Computed values

- vitreous SrTiO₃, reaction Sr-O + HCl → Sr-Cl + H-O of one molecule with one Sr-O bond, at one 2.59 Å bond picked as typical, with the attacked Sr bonded to 7 O, and the leaving O to 1 Ti and 3 Sr at angles of 89°, 97° and 110° to the bond: r2SCAN+rVV10 (remark: this method missed its lab check on reaction energies; a learned potential made the glass; other bonds change too; the search is unsure in glasses with a metal; the molecule falls apart with no barrier; includes a lasting rearrangement of the glass) reaction free energy ΔG (T = 25 °C, p = 1 bar for each gas) 0.20 eV, reaction free energy ΔG (T = 400 °C, p = 1 bar for each gas) 0.77 eV, reaction free energy ΔG (T = 900 °C, p = 1 bar for each gas) 1.51 eV
- amorphous La2Si2O7, reaction Si-O + CH3OH → Si-OCH3 + H-O of one molecule with one Si-O bond, at one 1.66 Å bond picked as typical, with the attacked Si bonded to 4 O, and the leaving O to 2 Si at an angle of 118° to the bond: r2SCAN+rVV10 (remark: this method missed its lab check on reaction energies; a learned potential made the glass; other bonds change too; the search is unsure in glasses with a metal) reaction free energy ΔG (T = 25 °C, p = 1 bar for each gas) 1.67 eV, reaction free energy ΔG (T = 400 °C, p = 1 bar for each gas) 2.44 eV, reaction free energy ΔG (T = 900 °C, p = 1 bar for each gas) 3.42 eV